Simulation summary

crystal & symmetry & system & functional & result \\
\hline
tetragonal Ti2TaMo & P4/mmm & - & MS1 & DOS within ~0.2 eV of E_F 1.585 states/eV per atom; avg. Fermi velocity v_F 3.444 10⁵ m/s \\
monoclinic WZr2Se3Te3 & Cm & at 4 GPa & r²SCAN+SOC & DOS within ~0.2 eV of E_F 0.444 states/eV per atom \\
tetragonal PtNi4Al5 & P4/m & - & r²SCAN+SOC & DOS within ~0.2 eV of E_F 0.373 states/eV per atom \\
LaPdPtGe2 & I-4m2 & on the lattice of CaPdPtGe2 & r²SCAN & DOS within ~0.2 eV of E_F 0.579 states/eV per atom \\
trigonal Hf2Zr3N4 & P-3m1 & at 3 GPa & TM & DOS within ~0.2 eV of E_F 0.433 states/eV per atom \\
NaZr2Cl6 & P-31m & on the lattice of NaTi2Cl6 & PBEsol+SOC & DOS within ~0.2 eV of E_F 1.000 states/eV per atom \\
cubic PtAg3 & Pm-3m & +3.6% shear strain between [001] and [110] & LDA & DOS within ~0.2 eV of E_F 0.280 states/eV per atom; avg. Fermi velocity v_F 8.628 10⁵ m/s \\
Ir2Ni & P-3m1 & - & PBEsol & DOS within ~0.2 eV of E_F 1.319 states/eV per atom; avg. Fermi velocity v_F 3.836 10⁵ m/s \\
tetragonal GdScPb & I4/mmm & - & PBEsol & DOS within ~0.2 eV of E_F 1.339 states/eV per atom; spin polarisation near the Fermi level -7.30 %; highest spin magnetic moment among all atomic sites 6.949 Bohr magnetons \\
trigonal MoCr3Al2C2 & P3m1 & - & HSE06 & DOS within ~0.2 eV of E_F 0.328 states/eV per atom \\
monoclinic Ru2CuAl6 & C2/m & -1.2% uniaxial strain along [100] & AM05 & DOS within ~0.2 eV of E_F 0.207 states/eV per atom \\
rhombohedral Zr3TaC2N2 & R-3m & - & BEEF-vdW & DOS within ~0.2 eV of E_F 0.305 states/eV per atom \\